| formula | case | theory | remark | result |
|---|---|---|---|---|
| subsurface interstitial B under the W(110) surface | 1.8 B atoms/nm², most stable site 2.15 to 4.3 Å deep | rev-vdW-DF2 | this method missed its lab check on pure metals | absorption energy (B taken from gaseous BH3 minus 3/2 H2, negative if exothermic) 0.95 eV; energy relative to B on the surface 2.14 eV |
| amorphous In-Ga oxide (In:Ga = 1:5) | O atom (bonded to 3 Ga; 2.97 Å from the defect) at an O vacancy with one H 2.8 Å away (charge -1; as H on metal; the missing O was bonded to 3 Ga; the metals nearest to the vacant site are Ga at 1.5 Å, Ga at 1.7 Å, Ga at 2.2 Å, Ga at 3.2 Å and Ga at 3.3 Å) | LAK on r2SCAN geometries | such values missed their lab check; a learned potential made the glass; metals trap two of the electrons, and in HSE06 such forms are almost never as stable as charge +1 | quadrupole coupling C_Q of ¹⁷O 4.48 MHz |